Simulation summary

HSE06 run on Be2Ga4Sn2GeO14 (P1) finished: formation enthalpy = -2.00 eV per atom
r²SCAN run on Ru3Ge4Sb3 (Im-3m, no. 229), (211) surface finished: work function φ = 4.58 eV
HSE06+D3 run on Sb2Se2S (Pnma, no. 62) finished: total magnetic moment per atom = 0.00 μB per atom
rev-vdW-DF2 run on Y3Ga8C6 (P6/mmm, no. 191) finished: theoretical density = 5.19 g/cm3, ΔE vs. competing phases = 101 meV atom⁻¹, electronic DOS g(EF) = 0.21 per eV per atom